First-principles data

Formula; Space group; Method; Result
Zr2CoCu; Fm-3m; r²SCAN; "4d orbital population per Zr atom (occupied states) 3.2; centroid of the occupied Zr 4d PDOS (EF = 0) -2.21 eV; 3d orbital population per Co atom (occupied states) 7.7; centroid of the occupied Co 3d PDOS (EF = 0) -2.48 eV; 3d orbital population per Cu atom (occupied states) 9.6; centroid of the occupied Cu 3d PDOS (EF = 0) -3.49 eV"
TiPdZn6; #123; r²SCAN; "Pd quadrupolar coupling magnitude 32.5 MHz; highest zero-field quadrupole resonance frequency of the Pd nuclei 9.75 MHz"